At the ωB97X-D3(BJ) level, the gas-phase reaction Ru(CH2CHCH2)2(COD) + BH3 → RuH(CH2CHCH2)(COD) + BH2CH2CHCH2 (cod: 1,5-cyclooctadiene) shows a Ru-C distance (reacting bond in the first reactant) of 2.17 Å, a Ru-C Mayer bond order (reacting bond in the first reactant) of 1.85, a Hirshfeld charge on the Ru in the first reactant of 0.40 e, a B-H distance (reacting bond in the second reactant) of 1.20 Å, a B-H Mayer bond order (reacting bond in the second reactant) of 0.98 and a Hirshfeld charge on the B in the second reactant of 0.18 e.
According to ωB97X-D3(BJ), the transition state of the gas-phase reaction Ru(cyclo[CHCHCHCHN])(EtCp) + Si(OH)3(Si(OH)3) → Ru(cyclo[CHCHCHCHN])(Si(OH)3) + Si(OH)3(cyclo[C(CH2CH3)CHCHCHCH]) (singlet path, step 2 of 2; second reactant: a molecular model of an oxygen vacancy, which is an Si-Si bond; surface modeled: silica) has a Ru-C distance (bond that the reaction breaks) of 2.01 Å, a Ru-C Mayer bond order (bond that the reaction breaks) of 1.47, a Si-Si distance (bond that the reaction breaks) of 3.89 Å, a Si-Si Mayer bond order (bond that the reaction breaks) of 0.00, a Ru-Si distance (bond that the reaction forms) of 2.32 Å and a Ru-Si Mayer bond order (bond that the reaction forms) of 0.92.
According to ωB97X-D3(BJ), the transition state of the gas-phase reaction Ru(C2H5)Cp(CO)2 + Si(OH)3(Si(OH)3) → Ru(Si(OH)3)(C2H5)(CO)2 + Si(OH)3(cyclo[CHCHCHCHCH]) (singlet path, step 2 of 2; second reactant: a molecular model of an oxygen vacancy, which is an Si-Si bond; surface modeled: silica) has a Ru-C distance (bond that the reaction breaks) of 2.24 Å, a Ru-C Mayer bond order (bond that the reaction breaks) of 1.05, a Si-Si distance (bond that the reaction breaks) of 3.28 Å, a Si-Si Mayer bond order (bond that the reaction breaks) of 0.05, a Ru-Si distance (bond that the reaction forms) of 2.40 Å and a Ru-Si Mayer bond order (bond that the reaction forms) of 0.84.
According to ωB97X-D3(BJ), the transition state of the gas-phase protolysis Ru(C2H5)Cp(CO)2 + PH3 → Ru(PH2)Cp(CO)2 + C2H6 (singlet PES) has a Ru-C distance (breaking bond) of 2.20 Å, a Ru-C Mayer bond order (breaking bond) of 0.73, a H-P distance (breaking bond) of 1.81 Å, a H-P Mayer bond order (breaking bond) of 0.37, a Ru-P distance (forming bond) of 2.45 Å and a Ru-P Mayer bond order (forming bond) of 0.70.
According to ωB97X-D3(BJ), the gas-phase ligand exchange Ru(CH3)Cp(CO)2 + Zn(C2H5)2 → Ru(C2H5)Cp(CO)2 + Zn(C2H5)(CH3) has a Ru-C distance (reacting bond in the first reactant) of 2.12 Å, a Ru-C Mayer bond order (reacting bond in the first reactant) of 0.94, a Hirshfeld charge on the Ru in the first reactant of 0.33 e, a Zn-C distance (reacting bond in the second reactant) of 1.96 Å, a Zn-C Mayer bond order (reacting bond in the second reactant) of 0.97 and a Hirshfeld charge on the Zn in the second reactant of 0.48 e.
At the ωB97X-D3(BJ) level, the product complex of the gas-phase protolysis Ru(C2H5)Cp(CO)2 + HBr → Ru(C2H5)Br(CO)2 + CpH (singlet state) shows a Ru-C distance (bond that the reaction breaks) of 2.33 Å, a Ru-C Mayer bond order (bond that the reaction breaks) of 0.87, a H-Br distance (bond that the reaction breaks) of 5.17 Å, a H-Br Mayer bond order (bond that the reaction breaks) of 0.00, a Ru-Br distance (bond that the reaction forms) of 2.53 Å and a Ru-Br Mayer bond order (bond that the reaction forms) of 0.81.